Computed values

Compound  Symmetry  System  Method  Remark  Resistivity from phonons at 300 K (in the basal plane) [μΩ cm]  Resistivity from phonons at 300 K (along c) [μΩ cm]  Electron-phonon coupling constant λ  Electrons' mean free path at 300 K [nm]
Zr2CSb  R-3m  -  r2SCAN  -  29.64  90.33  0.769  3.380
Zr2CN  I4_1/amd, No. 141  -  PBEsol  -  11.22  17.50  0.407  9.770
Ti2NP  R3m, No. 160  -  r2SCAN  doubtful  21.55  27.54  0.089  28.32
Ga2NAs  P3m1  -  PBEsol  -  34.78  63.17  0.273  11.96
CuIrNb2  P4/mmm, No. 123  in the Nb2IrPd lattice  r2SCAN  doubtful  29.20  42.67  1.217  2.924
InNbTi2  P4/mmm, No. 123  -  PBEsol  -  28.25  70.74  0.612  3.022
ScHfAl  P4/nmm  -  r2SCAN  -  58.77  112.0  0.607  2.983
Ru2YP2  I4/mmm, No. 139  -  r2SCAN  -  31.46  13.06  0.416  8.592